Computed values

Compound  Symmetry  Case  Functional  Remark  Result
Al2GeMgN4  I-42m, no. 121  -  LDA  -  calculated band-gap energy 3.43 eV
Co2FeSn  P4/mmm, no. 123  -  PBEsol  -  elastic stiffness coefficient c12 67.22 GPa; elastic stiffness coefficient c13 172.9 GPa; elastic stiffness coefficient c33 234.1 GPa; elastic stiffness coefficient c44 115.3 GPa; largest on-site spin moment 2.791 Bohr magnetons; MCA energy (positive for easy-axis anisotropy) -0.073 meV/atom
Ba3Cu6Ge2Si  C2/m, no. 12  +2.25% biaxial strain in (001), no Poisson relaxation  HSE06  -  DOS within ~0.4 eV of E_F 0.290 states/eV per atom; avg. in-plane stress (+ = tension) 3.281 GPa
ordered Cs0.5Rb0.5ZnSb0.5P0.5  P-3m1, no. 164  -  vdW-DF3-opt1  doubtful: it includes the strain energy of another functional's geometry  formation energy -0.39 eV atom⁻¹